Crystal	Symmetry	System	Method	Remark	Result
monoclinic InGa2NAsP	No. 6	in the unit cell of InAl2NAsP	r²SCAN	-	reflectivity at 589 nm 28.68 %; index of refraction n for 589 nm light 3.266; optical extinction coefficient at a wavelength of 589 nm 0.345; index of refraction n for 193 nm light 1.728; optical extinction coefficient at a wavelength of 193 nm 2.451
BaSrCaFeO6	P42/mmc	-	HSE	-	computed bandgap 0.0 eV
ZnSe	P63/mmc	-	HSE06+D3(BJ)	doubtful: it includes the strain energy of another functional's geometry	structural energy difference relative to the R-3m form 87.70 meV per atom
orthorhombic Ba4Ni	No. 43	-	MACE-MPA-0 (machine-learned potential)	-	mean atomic volume 52 Å3/atom
V6SnPb	Pm-3	-	HSE	-	ΔE_f 0.0 eV per atom
rhombohedral Pb4SnSe4Te	No. 160	-	GFN1-xTB (tight binding)	without LO-TO splitting	highest phonon wavenumber at q = 0 (without LO–TO splitting) 203 cm⁻¹
IrCo3Ni	Imm2	-1% biaxial strain in the (010) plane	r²SCAN	-	computed bandgap 0.0 eV
tetragonal Pb4HgTe5	No. 139	-1% equibiaxial strain in (001)	GFN1-xTB (tight binding)	-	mean atomic volume 29 Å3/atom